With DFT-PBEsol, we obtain for the (010) surface of SrAgCrTe3 (P21/m) (6.3 Å film) a net magnetization of 0.50 μ_B/atom.

With DFT-r2SCAN, we obtain for a (10-10) slab of U-Pd-Sn compound UPdSn (P6_3/mmc, #194) (12.8 Å film) a surface energy of 1.27 J/m².

With DFT-HSE06, we obtain for a substitutional oxygen impurity at the fluorine site (next to 1 Fe and 2 Mg) in MgFeF4 (magnesium iron fluoride) (C2/c, #15) (1 in 16) a theoretical largest eigenvalue gap in the neighborhood of the Fermi level of 1.906 eV, a theoretical energy gap between occupied and unoccupied states of 0.907 eV, a total magnetic moment per cell of 17 μ_B and a highest spin magnetic moment among all atomic sites of 4.085 μ_B.

With DFT-PBEsol, we obtain for a neutral silver monovacancy in silver bismuth ditelluride (R-3m, #166) (28-atom cell) an average DOS within approximately ±0.4 eV of the Fermi level of 0.336 states/eV per atom.

Calculations on the (001) surface of HfCrAl4 (Pmma) (19.7 Å film) with DFT-PBEsol yield a surface energy of 1.39 J/m².

With DFT (LDA), we obtain for O substituting for F (site 3 of 3) in Ge2ZrF8 (C2/m) (1 in 32) a total magnetic moment per cell of 1 μ_B and a highest spin magnetic moment among all atomic sites of 0.694 μ_B.

With HISS, we obtain for a (100) film of Cd2HgTe3 (cadmium mercury telluride) (about 14 Å thick ({11-20} on the underlying hexagonal axes)) a CBM depth below vacuum of 3.77 eV.

Calculations on P substituting for N in Ti3ZnN (Cmcm) (1 in 6) with PET-MAD-S 1.6 (machine-learned potential) yield a substitution energy of 2.73 eV.

Calculations on a (110) slab of Ta2W2VC5 (tantalum tungsten vanadium carbide) (I4/mmm, #139) (6.5 Å film) with DFT-r2SCAN yield an electron work function of 3.89 eV.

Calculations on Ba substituting for La in LaP5 (P21/m) (16.7% Ba) with DFT-PBEsol (remark: doubtful: this method may have relaxed the cell to another structure than the given one) yield a lattice parameter along the a axis of 4.706 Å, a b-axis lattice constant of 9.641 Å, a length of lattice vector c of 5.667 Å, a ⟨d⟩ from the doped site to its 10 NNs of 3.211 Å and a volume change per atom of 2.389 %.

Calculations on a neutral Bi vacancy in Ga2Sn2Bi (I4/mmm) (25-atom cell, from the pure elements) with mBEEF (remark: doubtful: it includes the strain energy of another functional's geometry) yield a defect formation enthalpy ΔHf of -0.15 eV.

Calculations on the Mg-Pd-Sn compound Mg2Pd3Sn (P-3m1, #164) with HSE03 yield a theoretical band gap Eg of 0.00 eV.

Calculations on a neutral gallium monovacancy (site 1 of 2) in Ga2MnS3Te (P1, #1) (35-atom cell, from the pure elements) with DFT-r2SCAN yield a defect formation enthalpy ΔHf of 3.30 eV.

Calculations on the (11-20) surface of YCuP (P-6m2) (9.7 Å film) with r²SCAN+SOC yield a theoretical band gap Eg of 0.00 eV.

With DFT-r2SCAN, we obtain for a (11-20) slab of Ru-Rh-Co compound RuRh2Co (R-3m, #166) (5.3 Å film) (remark: doubtful) an electron work function of 4.52 eV.

Calculations on a substitutional phosphorus impurity at the nitrogen site (site 2 of 4) in W5Ti2C3N4 (P3m1, #156) (25% P) with DFT-r2SCAN yield an average DOS within approximately ±0.4 eV of the Fermi level of 0.360 states/eV per atom.

With DFT-r2SCAN, we obtain for a substitutional cadmium impurity at the indium site in Mg-Pd-In compound Mg5PdIn (P4/mmm, #123) (1 in 4) a lattice parameter along the a axis of 4.576 Å, a length of lattice vector c of 7.036 Å, a ⟨d⟩ from the doped site to its 12 NNs of 3.117 Å and a volume change per atom of -0.320 %.

With vdW-DF-C09, we obtain for dipotassium hexabromoosmate (C2/m, #12) a net magnetization of 0.22 μ_B/atom.

Calculations on a (10-11) slab of Rh-Co compound Rh2Co3 (R-3m, #166) (6.7 Å film) with DFT-r2SCAN yield an average DOS within approximately ±0.2 eV of the Fermi level of 1.018 states/eV per atom, a spin polarization around the Fermi energy of -54.45 % and a highest spin magnetic moment among all atomic sites of 2.194 μ_B.

Calculations on MnAgIn2Se4 (manganese silver indium selenide) (I-42m, #121) with DFT-r2SCAN yield a lattice parameter along the a axis of 6.237 Å and a length of lattice vector c of 11.69 Å.

Calculations on Mo4Te5S3 (Cm, #8) with SG4 (remark: doubtful: it includes the strain energy of another functional's geometry) yield a ΔH_mix relative to MoS2 (R3m) and MoTe2 (R3m) of 17.36 meV per atom.

With r²SCAN+SOC, we obtain for Zr substituting for La (9-fold site) in La4NiGa3 (Pmm2) (1 in 16) an average DOS within approximately ±0.4 eV of the Fermi level of 0.881 states/eV per atom.

With DFT-r2SCAN, we obtain for a (010) film of Ge3O4 (about 12 Å thick, with S for the outermost O) an ionisation energy of 5.05 eV.

With r²SCAN+D3(BJ), we obtain for a substitutional phosphorus impurity at the selenium site (site 5 of 7) in Pt4TaSe7Te3 (P3m1, #156) (1 in 21) an average DOS within approximately ±0.4 eV of the Fermi level of 0.333 states/eV per atom.

With DFT-HSE06, we obtain for a (11-20) slab of MgCd2Sn2Se5 (magnesium cadmium tin selenide) (R3m, #160) (4.1 Å film) (remark: doubtful: it includes the strain energy of another functional's geometry) a surface energy of 0.10 J/m².

Experimentally, bulk WS2 (3R, R3m) has a smallest direct gap of 2.06 eV (77 K, A exciton transition energy, exciton binding not added). With HSEsol, we obtain for a sheet of 3R-tungsten(IV) sulfide (R3m, #160) (1 layer) a theoretical min. direct gap of 2.308 eV.

With AM05, we obtain for BaSrTiRuO6 (F-43m) (remark: doubtful: the cell and its end members may not have kept one structure) a ΔH_mix relative to Sr2TiRuO6 (Fm-3m) and Ba2TiRuO6 (Fm-3m) of 4.890 meV per atom.

With DFT-HSE06, we obtain for a (110) slab of Mn-Co-Ga compound MnCo4Ga5 (P4/mmm, #123) (4.0 Å film) a theoretical band gap Eg of 0.00 eV.

Calculations on the W-Mo-Cr compound W2Mo8Cr (C2/m, #12) with DFT-PBEsol yield a minimum optical phonon frequency ω_min at the Γ point (imaginary modes negative) of 121.4 cm⁻¹.

With r²SCAN+D3(BJ), we obtain for a sheet of TaSnPt2Se8 (tantalum tin platinum selenide) (Pm, #6) (1 layer) an average DOS within approximately ±0.2 eV of the Fermi level of 0.292 states/eV per atom.

Calculations on In2GaAs3 (indium gallium arsenide) (P2_1, #4) with DFT-r2SCAN yield a lattice parameter along the a axis of 5.975 Å, a b-axis lattice constant of 5.956 Å and a length of lattice vector c of 9.388 Å.

With PET-OMat-S (machine-learned potential), we obtain for a substitutional manganese impurity at the copper site (site 1 of 4) in Mg-Y-Cu compound Mg3YCu8 (Cm, #8) (1 in 24) a substitution energy of 0.76 eV.